First-principles data

SiO₂(101) (α-cristobalite, 4.9 single silanols/nm²), reaction O-H* + AlH3(NMe3) → O-AlH2(NMe3)* + H2 (first ligand exchange), 1.63 nm² cell | HSE06-D3(BJ)//r²SCAN+rVV10 with a ωB97M-V cluster correction (remark: not checked against measurements) | adsorption energy before reaction (negative if bound): -0.78 eV | reaction energy (from the separated reactants to the separated products): -2.03 eV | reaction energy (from the separated reactants to the adsorbed products, before desorption): -2.12 eV | desorption energy of the gaseous product: 0.08 eV
amorphous indium-zinc oxide (1:5 In:Zn), O atom (neighbours Zn at 1.98 Å (which has 4 O), Zn at 2.02 Å (4 O), Zn at 2.02 Å (4 O), In at 2.13 Å (4 O); 4.78 Å from the defect) at an O vacancy holding one H (charge 0; as H on metal; the missing O was bonded to 1 In and 3 Zn; nearest metals Zn at 1.9 Å, Zn at 2.2 Å, Zn at 2.2 Å, In at 2.7 Å and Zn at 3.1 Å) | LAK on r²SCAN geometries (remark: a learned potential made the glass; it may ionize in a larger cell; this form is never the stable one in HSE06) | net s spin on the atom (in its PAW sphere): 0.004 electrons | net p spin on the atom (in its PAW sphere): 0.048 electrons
gaseous ZnEt2(NHMe2), name: (dimethylamine)diethylzinc | G0W0@ωB97X-D3(BJ)//ωB97X-D3(BJ) (remark: not checked against measurements) | binding energy of occupied level 14 (counted from the highest, with levels of like energy grouped): 15.2 eV | binding energy of occupied level 15 (counted from the highest, with levels of like energy grouped): 15.4 eV | binding energy of occupied level 16 (counted from the highest, with levels of like energy grouped): 15.9 eV | binding energy of occupied level 17 (counted from the highest, with levels of like energy grouped): 16.5 eV | binding energy of occupied level 18 (counted from the highest, with levels of like energy grouped): 17.6 eV | binding energy of occupied level 19 (counted from the highest, with levels of like energy grouped): 19.2 eV
gaseous GeH2Et, name: ethyldihydridogermanium | binary-encounter-Bethe (BEB) theory on Hartree-Fock orbitals with an ωB97M-V threshold (remark: this method missed its lab check) | peak total electron-impact ionization cross section: 10.0 Å²
adsorbed SiH₂CH₃ on a CoSi(100) surface terminated by cobalt and silicon and already carrying 2.6 acetylacetonate ligands per square nanometer, 1.56 nm² cell, acac: acetylacetonate | RPBE//rev-vdW-DF2 (remark: the same calculation in rev-vdW-DF2 missed its lab check on clean surfaces; the clean surface's cell may differ in width) | change in adsorption energy from the clean surface (positive if weaker): 1.38 eV
Mg/Ta co-doped orthorhombic Pbcn HfO₂ with 6.25% Mg and 12.5% Ta on the cation sites, stress-free, one quasi-random Hf26Ta4Mg2O64 cell | LDA (remark: not checked against measurements) | energy relative to the polar Pca21 phase: 96.1 meV per formula unit
wurtzite Al₀.₆₇Sc₀.₃₃N(0001) film sandwiched between Ti-terminated TiN(111) electrodes under short-circuit conditions, 8 cation planes thick, ordered alloy with zigzag chains of the rarer cation, rock-salt TiN strained to fit the film, abrupt single-domain model, with 1/3 N removed and 1/3 O added for each outermost cation at its top interface, polarized toward the top interface | RPBE on r²SCAN+rVV10 geometries (remark: not checked against measurements; the electrode is strained by up to 5.6%) | shift of the top interface's electron barrier from the stoichiometric interface's: -0.89 eV
amorphous Ga-Zn oxide (Ga:Zn = 1:2), O atom (bonded to 1 Ga and 3 Zn; 3.19 Å from the defect) at interstitial H (charge -1; as H on metal; nearest metals Zn at 1.6 Å, Zn at 1.7 Å, Zn at 2.9 Å, Zn at 3.1 Å and Ga at 3.2 Å) | r2SCAN (remark: such values missed their lab check; a learned potential made the glass; usually not the lowest form at this charge; the sign means little, as η is near 1) | quadrupole coupling C_Q of ¹⁷O: -2.40 MHz | field-gradient asymmetry η: 0.92
wurtzite ZnO with Na on 8.33% of the cation sites and B on 8.33% of the cation sites, stress-free, one quasi-random Zn40Na4B4O48 cell | r²SCAN+rVV10 (remark: not checked against measurements) | longitudinal sound speed along c at open circuit: 6.16 km/s
bare Rh(111) surface, reaction TaCl5 → TaCl4* + Cl* (dissociative adsorption), 0.99 nm² cell | r²SCAN+rVV10 (remark: r2SCAN+rVV10's magnetism here may be an artefact) | Ta-Cl distance at the transition state (a bond that the reaction breaks): 3.00 Å | lower bound on the transition state's imaginary frequency: 81 cm-1
OZn, pair made of substitutional Na on the Zn site and substitutional Na on the Zn site (Na(Zn)–Na(Zn)), charge -1, spin 1/2, about Cs symmetry, nucleus: Zn with 4 O at 1.96 to 1.98 Å, 4.81 Å from the atom with the most spin, mean of 2 alike | r²SCAN on HSE06 geometries (remark: the isotropic part lacks core polarization) | isotropic ⁶⁷Zn hyperfine coupling a: -3.07 MHz | axial ⁶⁷Zn hyperfine coupling b (A∥ = a + 2b): 0.33 MHz
unsupported (011) nanosheet comprising 8 cationic layers of orthorhombic Pca21-HfO₂, polar axis c, with 1 H2O taken up on each face and 1 × (H⁺ taken off on the positive face and H⁺ added on the negative face) per 37 Å² cell | one-shot HSE06 on r²SCAN+rVV10 orbitals and geometries (remark: not checked against measurements; the bare film is only metastable; sensitive to the arrangement of H) | change in ionisation energy from the bare film (from the bulk band edge, mean of both faces): 0.96 eV